diamond cubic Si in Fd-3m, Fe on Si's site, charge 0, spin 2, about Cs symmetry, nucleus: Si with 4 Si at 2.35 to 2.36 Å, 5.94 Å from the atom with the most spin, mean of 2 alike / DD-PBE0 on HSE06 geometries / spin-up minus spin-down electron count in the atom's Voronoi cell 0.020 electrons